{"compound": "alpha-quartz silicon dioxide", "space_group": "P3221", "system": "Zr_Si-O_i, spin-polarized, total moment 0 μB at charge state 0 and 1 μB at charge state -1", "method": "r2SCAN", "remark": "a lower electronic state was found; such energies were too low in their lab check", "Franck-Condon photoionization energy for electron release from charge -1 [eV]": 6.13, "vertical luminescence energy for valence-band hole capture, initial defect charge -1 [eV]": 0.48}
{"compound": "cubic gallium(III) arsenide", "system": "V_As-H_i, total magnetization 0 μB (charge 0) and 1 μB (charge -1), defect in a metastable atomic configuration at charges 0 and -1", "method": "DD-r²SCAN", "remark": "one charge is never the lowest (negative U); such values missed their lab check", "Franck-Condon photoionization energy for electron release from charge -1 [eV]": 0.58, "vertical luminescence energy for valence-band hole capture, initial defect charge -1 [eV]": 0.76}
{"compound": "zinc-blende GaSb", "space_group": "F-43m", "system": "vacancy of Sb, net spin 1 μB at charge 0 and 0 μB at charge -1", "method": "HISS", "remark": "one charge is never the lowest (negative U); the same atoms are lower as another defect; such values missed their lab check", "vertical excitation energy from the VBM to the defect level, initial charge state 0 [eV]": 1.07}
{"compound": "IGZO", "space_group": "P2/m", "system": "W_In-V_Ga, ordered cation arrangement, at the In site with 6 O nearest neighbours, mean distance 2.19 Å, net magnetization 0 μB in charge state 0 and 1 μB in charge state -1, metastable structure in charge state 0", "method": "HSE06", "remark": "the same atoms are lower as another defect; such energies were too low in their lab check", "Franck-Condon photoionization energy for electron release from charge -1 [eV]": 1.25, "vertical luminescence energy for valence-band hole capture, initial defect charge -1 [eV]": 1.77}
{"compound": "cubic yttrium(III) oxide", "space_group": "Ia-3", "system": "point defect Ca_Y, 6-fold O-coordinated Y site, mean distance 2.28 Å, total magnetic moment 1 μB for q = 0 and 0 μB for q = -1", "method": "r2SCAN", "remark": "the same atoms are lower as another defect; depends on the cell's size; the host also self-traps holes; such energies were too low in their lab check", "vertical excitation energy from the VBM to the defect level, initial charge state 0 [eV]": 0.45}
{"compound": "sinoite (disilicon dinitride oxide)", "system": "point defect O_N, N↑ − N↓ equivalent to 0 μB at q = -1 and 1 μB at q = -2, higher-lying local minimum at q = -1", "method": "HSE06", "remark": "one charge is never the lowest (negative U); such energies were too low in their lab check", "Franck-Condon photoionization energy for electron release from charge -2 [eV]": 2.47, "vertical luminescence energy for valence-band hole capture, initial defect charge -2 [eV]": 4.13}
{"compound": "beta-gallia", "system": "C_O-V_O, on O bonded to 4 Ga at 2.01 Å on average and O bonded to 3 Ga at 1.87 Å on average, magnetization 1 μB per cell at charge -1 and 0 μB per cell at charge -2, not the lowest-energy form at charge -1", "method": "HSE06", "remark": "one charge is never the lowest (negative U); such energies were too low in their lab check", "Franck-Condon photoionization energy for electron release from charge -2 [eV]": 2.18}
{"compound": "bixbyite indium sesquioxide", "system": "point defect N_O, spin-polarized, total moment 1 μB at charge state +2 and 0 μB at charge state +1", "method": "DD-r²SCAN", "remark": "one charge is never the lowest (negative U); such values missed their lab check", "Franck-Condon photoionization energy for electron release from charge +1 [eV]": 2.75}
{"compound": "diamond cubic silicon", "system": "C_Si-N_i, spin-polarized, total moment 1 μB at charge state 0 and 0 μB at charge state -1", "method": "HSE06", "remark": "such energies were too low in their lab check", "Franck-Condon photoionization energy for electron release from charge -1 [eV]": 0.33, "vertical luminescence energy for valence-band hole capture, initial defect charge -1 [eV]": 0.81, "vertical excitation energy from the VBM to the defect level, initial charge state 0 [eV]": 1.14}
{"compound": "hexagonal lanthanum(III) oxide", "system": "point defect C_La, N↑ − N↓ equivalent to 0 μB at q = -1 and 1 μB at q = -2, higher-lying local minimum at q = -1", "method": "HSE06", "remark": "it has rearranged away from the named sites; one charge is never the lowest (negative U); the same atoms are lower as another defect; such energies were too low in their lab check", "Franck-Condon photoionization energy for electron release from charge -2 [eV]": 2.20}
{"compound": "3C-gallium(III) phosphide", "system": "point defect Pd_Ga, spin-polarized, total moment 1 μB at charge state -2 and 0 μB at charge state -3", "method": "r2SCAN", "remark": "such energies were too low in their lab check", "Franck-Condon photoionization energy for electron release from charge -3 [eV]": 0.32, "vertical luminescence energy for valence-band hole capture, initial defect charge -3 [eV]": 1.53, "vertical excitation energy from the VBM to the defect level, initial charge state -2 [eV]": 1.84}
{"compound": "ordered Hf0.5Zr0.5O2", "space_group": "Pc", "system": "W_Hf-H_i, N↑ − N↓ equivalent to 1 μB at q = -2 and 0 μB at q = -3, higher-lying local minimum at q = -3", "method": "HSE06", "remark": "such energies were too low in their lab check", "Franck-Condon photoionization energy for electron release from charge -3 [eV]": 1.12}
{"compound": "diamond-cubic Ge", "space_group": "Fd-3m", "system": "C on Ge's site next to P on Ge's site, net spin 1 μB at charge 0 and 0 μB at charge -1", "method": "DD-r²SCAN", "remark": "the pair isn't bound at some charges; such values missed their lab check", "Franck-Condon photoionization energy for electron release from charge -1 [eV]": 0.27, "vertical luminescence energy for valence-band hole capture, initial defect charge -1 [eV]": 0.43, "vertical excitation energy from the VBM to the defect level, initial charge state 0 [eV]": 0.69}
{"compound": "monoclinic ZrO2", "space_group": "P21/c", "system": "Se on O's site, on the O site with 4 Zr neighbours at a mean 2.21 Å, net spin 1 μB at charge +5 and 0 μB at charge +4", "method": "DD-r²SCAN", "remark": "it has rearranged away from the named sites; one charge is never the lowest (negative U); an unsure charge correction; the host also self-traps holes; such values missed their lab check", "vertical excitation energy from the VBM to the defect level, initial charge state +5 [eV]": 1.54}
{"compound": "rhombohedral lanthanum aluminum oxide", "space_group": "R-3c", "system": "point defect Sn_Al, spin-polarized, total moment 1 μB at charge state 0 and 0 μB at charge state -1", "method": "HSE06", "remark": "one charge is never the lowest (negative U); such energies were too low in their lab check", "Franck-Condon photoionization energy for electron release from charge -1 [eV]": 2.25, "vertical luminescence energy for valence-band hole capture, initial defect charge -1 [eV]": 3.21}
{"compound": "4H-silicon carbide", "system": "Mg_Si-F_i, at the h site of Si, total magnetic moment 0 μ_B for q = -1 and 1 μ_B for q = -2, metastable configuration for q = -1", "method": "HSE06", "remark": "a lower electronic state was found; one charge is never the lowest (negative U); such energies were too low in their lab check", "Franck-Condon photoionization energy for electron release from charge -2 [eV]": 2.62, "vertical luminescence energy for valence-band hole capture, initial defect charge -2 [eV]": 0.52}